{"formula": "neutral loss of CO on electron ionization of gaseous MoBr(CO) (products: MoBr⁺ + CO + 2 e⁻)", "xc": "B2GP-PLYP-D3(BJ)//ωB97X-D3(BJ)", "remark": "not checked against measurements", "thermochemical threshold energy at 0 K [eV]": 9.43}
{"formula": "the reaction C6H6* → cyclo[CCHCHCHCHCH]* + H* on W(110)", "xc": "harmonic transition-state theory on RPBE//rev-vdW-DF2", "log10 of the forward rate constant in s⁻¹ (200 °C)": 5.3, "log10 of the forward rate constant in s⁻¹ (300 °C)": 6.7, "log10 of the forward rate constant in s⁻¹ (400 °C)": 7.7, "log10 of the backward rate constant in s⁻¹ (300 °C, per site at unit coverages)": 5.6, "log10 of the reaction probability per collision from the gas (300 °C)": -1.3}
{"formula": "reaction Rh(acac)(CO)2* → Rh(CH3C(O)CHC(CH2)O)(CO)2* + H* on Rh(111) precovered with 3.8 NH per nm²", "case": "1.57 nm² cell, acac: acetylacetonate", "xc": "rev-vdW-DF2", "remark": "this method missed its lab check on clean surfaces' barriers", "activation barrier from the adsorbed reactant [eV]": 0.38, "energy of the transition state relative to the gas-phase reactant [eV]": -2.45, "energy of the transition state less that on the clean surface, both relative to the gas [eV]": 0.47}
{"formula": "Si(OEt)4 adsorbed on a free monolayer of h-BN", "case": "coverage 0.74 per nm², intact", "xc": "r²SCAN+rVV10", "deformation energy of the surface [eV]": 0.01, "deformation energy of the adsorbate [eV]": 0.09, "interaction energy of the deformed adsorbate and surface [eV]": -0.80, "nonlocal dispersion term of the adsorption energy [eV]": -0.52}
{"formula": "H:Ge(001)-2×1", "case": "band of the bend of H bonded to two Ge (mixed with the bend of GeH bonded to two Ge; the higher in wavenumber of 2 such; one mode per cell) at the reacting site after the step H* + H* → H2(g) (with both atoms from the first of two neighbouring top atoms that aren't dimerised (GeH-H and GeH-H); each site atom also has an outer H), cell area 2.6 nm²", "xc": "r²SCAN+rVV10", "remark": "the product may have lower forms", "harmonic wavenumber [cm-1]": 737, "harmonic wavenumber with D in place of H [cm-1]": 527}
{"formula": "Ti(NMe2)4 adsorbed on Si(100)-(2×1), with one H on each dimer atom", "case": "molecular adsorption, coverage 0.85 nm⁻²", "xc": "RPBE-D3//r²SCAN+rVV10", "remark": "not checked against measurements", "adsorption energy (negative if bound) [eV]": -0.61}
{"formula": "ordered Ge0.25Si0.75", "sg": "P-4m2", "case": "point defect K_i, ordered compound, μi set to the pure elements", "xc": "HSE06", "remark": "a lower state may be missing; not checked against measurements", "formation energy with Fermi level in mid gap [eV]": 3.96, "most stable charge with Fermi level in mid gap [e]": 1, "formation energy with Fermi level at valence band top (charge +1) [eV]": 3.50}
{"formula": "hydroxylated m-ZrO2(-111) slab carrying 4.5 bridging OH per nm²", "case": "reaction O-H* + MoO2Cl2 → O-MoO2Cl* + HCl at a full inhibitor layer of acetic acid (bound by AcOH + OH* → C2H3O2* + H2O; 4.5 per nm²), less one molecule per cell,, 1.33 nm² supercell", "xc": "HSE06-D3(BJ)//r²SCAN+rVV10", "remark": "not checked against measurements", "transition-state energy (relative to the separated reactants) [eV]": -0.97, "activation barrier (from the adsorbed state) [eV]": 1.17, "shift of the transition-state energy by the inhibitor (inhibited less uninhibited surface, each at its best site) [eV]": 1.36, "reaction energy (from the separated reactants to the separated products) [eV]": -1.06}
{"formula": "bare Ru(0001) vs. methylated a-SiO2 as a SiOCH model (2.8 nm⁻² Si-CH3, 1.4 nm⁻² OH)", "case": "initial uptake of bis(ethylcyclopentadienyl)ruthenium after the inhibitor 1,2,4-triazole (100 Pa; a layer with a one-molecule gap in each cell wherever it stays), at 10 Pa precursor", "xc": "transition-state theory on rev-vdW-DF2//r²SCAN+rVV10 (no better than guessing on published processes)", "remark": "this method missed its lab check on sticking probabilities; first steps on ideal surfaces, not a film's selectivity; one patch of a glass that a learned potential made; the slab may have a lower form; this approach missed its lab check on selectivity; uptake on Ru(0001) may be too high; uptake on SiOCH may be too high", "log10 of the uptake rate on Ru(0001) over that on SiOCH (250 °C)": 17.0, "log10 of the uptake rate on Ru(0001) over that on SiOCH (350 °C)": 13.6}
{"formula": "amorphous oxide with a metal composition of In:Ga:Zn = 3:1:1", "case": "O atom (bonded to 2 In and 2 Zn at 1.88 to 2.25 Å), quenched sample no. 3, free of defects", "xc": "HSE06 on r²SCAN geometries", "remark": "such values missed their lab check; a learned potential made the glass", "quadrupole coupling C_Q of ¹⁷O [MHz]": -2.50}
{"formula": "tetragonal (P42/nmc) Hf0.5Zr0.5O2 with Ba on 3.12% of the cation sites and compensating vacancies on 1.56% of the O sites", "case": "clamped to the polar phase's (111) plane at +1% biaxial strain, in its own lowest orientation, one quasi-random Zr16Hf15BaO63 cell", "xc": "r²SCAN+rVV10", "remark": "not checked against measurements; the tetragonal cell is distorted, and is tetragonal only on average", "mean optical permittivity": 4.91}
{"formula": "bond scission in adsorbed SiHF yielding SiF* + H* on the Si/Ti-terminated (131) plane of the C54 polymorph of TiSi2 (Miller indices for a < b < c)", "xc": "rev-vdW-DF2", "remark": "not checked against measurements", "reaction energy (each species adsorbed separately) [eV]": 0.15}